When the band of the bend of OH bonded to Si (mixed with the Si-O stretch of OH bonded to Si; motion of the slab's own bonds; 5 modes per cell) at the reacting site after the step O-HfCl3* + Me2NNH2 → O-HfCl2(NHNMe2)* + HCl (earlier: HfCl4 binds at O-H and loses Cl as HCl) on hydroxylated α-cristobalite SiO$_2$(101) (single silanols, 4.9 OH/nm²) (1.6 nm² supercell) is calculated with DFT-PBEsol (remark: not checked against measurements; the product may have lower forms), the IR intensity per cell with the field normal to the surface is 220 km/mol. We ran DFT-PBEsol on the band of the antisymmetric deformation of CH3 bonded to N (4 modes per cell) at the reacting site before the step O-H* + O-SiMe2(NMe2)* → (O)2SiMe2* + HNMe2 (earlier: SiMe2(NMe2)2 binds at O-H and loses NMe2 as HNMe2) on amorphous InGaZnO$_4$ surface carrying 6.9 × 10¹⁴ OH/cm² (1.2 nm² supercell) (remark: not checked against measurements; one small patch, and a learned potential made the glass; rough, from few k-points) and found that its integrated IR absorption intensity per cell, summed over both in-plane polarisations is 66 km/mol. We ran DFT-PBEsol on the band of the umbrella of CH3 bonded to Si (one mode per cell) at the reacting site before the step F* + SiMe3* → SiMe3F (earlier: SiMe3F dissociates at its bond to F) on Mo(110) (clean) (1.1 nm² supercell) (remark: not checked against measurements) and found that its IR intensity per cell with the field normal to the surface is 2.5 km/mol. When the band of the Hf-O stretch of OH bonded to two Hf (mixed with the bend of OH bonded to two Hf; 2 modes per cell) at the reacting site after the step O-H* + TaCl5 → O-TaCl4* + HCl on hydroxyl-terminated monoclinic HfO$_2$($\bar{1}$11) with 2.3 terminal and 2.3 bridged OH per nm² (1.3 nm² supercell) is calculated with rev-vdW-DF2 (remark: not checked against measurements; the product may have lower forms; less sure, as it couples to atoms that were held), the IR intensity per cell with the field normal to the surface is 26 km/mol. We ran r²SCAN+rVV10 on the band of the antisymmetric Ru-C stretch of CH bonded to two C and Ru (mixed with the skeletal bend at CH bonded to two C and Ru; the higher in wavenumber of 2 such; 3 modes per cell) at the reacting site after the step Ru(EtCp)2 → C14H17Ru* + H* (Ru(EtCp)2 dissociates at a C-H bond of an ethyl's CH3) on Ir(111) (clean) (1.0 nm² supercell) (remark: not checked against measurements; the product may have lower forms) and found that its IR intensity per cell with the field normal to the surface is 15 km/mol. We ran DFT-PBEsol on the band of the symmetric C-H stretch of CH3 bonded to C (one mode per cell) at the reacting site after the step Si-H* + Ru(EtCp)(dmpd) → Si-Ru(EtCp)* + Hdmpd (dmpd = 2,4-dimethylpentadienyl) on Si(100)-(2×1), with one H on each dimer atom (1.2 nm² cell) (remark: not checked against measurements; the product may have lower forms; rough, from few k-points) and found that its integrated IR absorption intensity per cell, summed over both in-plane polarisations is 32 km/mol. We ran r²SCAN+rVV10 on the band of the bend of CH bonded to two C and W (the 6th highest in wavenumber of 7 such; one mode per cell) at the reacting site after the step aniline → NHPh* + H* (aniline dissociates at a bond to H) on W(110) (clean) (1.1 nm² supercell) (remark: not checked against measurements; the product may have lower forms) and found that its IR intensity per cell with the field normal to the surface is 4.1 km/mol. When the band of the Si-H stretch of SiH bonded to two Ge and Si (one mode per cell) at the reacting site after the step SiH2Cl2(g) → SiHCl2* + H* (at the two atoms of one dimer (bare Si and bare Si)) on clean Si$_{0.25}$Ge$_{0.75}$(001)-(2×1) surface (2.5 nm² supercell) is calculated with rev-vdW-DF2 (remark: not checked against measurements; the product may have lower forms), the IR intensity per cell with the field normal to the surface is 11 km/mol. We ran DFT-PBEsol on the band of the antisymmetric N-H stretch of weakly hydrogen-bonded NH2 bonded to Si (one mode per cell) at the reacting site after the step N-H* + Si(nPr)(OMe)3 → N-Si(nPr)(OMe)2* + MeOH on β-Si$_3$N$_4$(0001) (NH$_2$: 6.0 nm⁻², NH: 6.0 nm⁻²) (1.5 nm² supercell) (remark: not checked against measurements; the product may have lower forms) and found that its IR intensity per cell with the field normal to the surface is 12 km/mol. We ran r²SCAN+rVV10 on the band of the wag of PH2 bonded to Si (one mode per cell) at the reacting site after the step PH3(g) → PH2* + H* (at the two atoms of one dimer (bare Si and bare Si)) on clean Si$_{0.75}$Ge$_{0.25}$(001)-(2×1) surface (2.4 nm² supercell) (remark: not checked against measurements; the product may have lower forms) and found that its IR intensity per cell with the field normal to the surface is 1.3 km/mol. We ran DFT-PBEsol on the band of the bend of OH bonded to two Al (mixed with the bend of OH bonded to two Al and Mo; the highest in wavenumber of 7 such; one mode per cell) at the reacting site before the step O-H* + (O)2MoF4* → (O)3MoF3* + HF (earlier: MoF6 binds at O-H and loses F as HF, then the grafted group loses F as HF to another O-H) on hydroxylated α-Al2O3(0001), with 15.3 bridging OH per nm² (1.4 nm² cell) (remark: not checked against measurements) and found that its IR intensity per cell with the field normal to the surface is 0.8 km/mol. When the band of the symmetric N-H stretch of NH2 bonded to Hf (2 modes per cell) at the reacting site before the step N-H* + N-Hf(NH2)3* → (N)2Hf(NH2)2* + NH3 (earlier: HfCl4 binds at N-H and loses Cl as HCl, then NH3 replaces the grafted group's Cl with NH2, releasing HCl (three times)) on AlN(10-10), with one NH2 on each top Al and one H on each top N (0.9 nm² cell) is calculated with rev-vdW-DF2 (remark: not checked against measurements), the IR intensity per cell with the field normal to the surface is 3.1 km/mol.